[r2SCAN + transition-state theory] O-vacancy defect in an a-In-Zn-O film composition of In:Zn = 1:5 (atomic), 150-atom sample no. 6 (remark: a learned potential made the glass; not checked against measurements): log10 of the defect's diffusivity in cm²/s (at 100 °C, Fermi level at the conduction band minimum, with trapping at charge 0) = -15.5, log10 of the defect's diffusivity in cm²/s (at 200 °C, Fermi level at the conduction band minimum, with trapping at charge 0) = -12.6, log10 of the defect's diffusivity in cm²/s (at 300 °C, Fermi level at the conduction band minimum, with trapping at charge 0) = -10.8, log10 of the defect's diffusivity in cm²/s (at 400 °C, Fermi level at the conduction band minimum, with trapping at charge 0) = -9.5
[HISS + transition-state theory with r2SCAN prefactors] interstitial H in amorphous InGaZnO4 of low density (4.75 g/cm³), 168-atom sample no. 1 (remark: a learned potential made the glass; the activation energy is too high, to judge by measurements): log10 of the defect's diffusivity in cm²/s (charge +1, at 100 °C) = -16.4, log10 of the defect's diffusivity in cm²/s (charge +1, at 200 °C) = -13.4, log10 of the defect's diffusivity in cm²/s (charge +1, at 300 °C) = -11.4, log10 of the defect's diffusivity in cm²/s (charge +1, at 400 °C) = -10.1